Calculations on tetragonal barium titanate ((100) in-plane biaxial strain of +1.5%) with DFT (PBEsol) yield a strain energy per atom of 3.822 meV/atom and an average in-plane stress (tensile positive) of 3.226 GPa.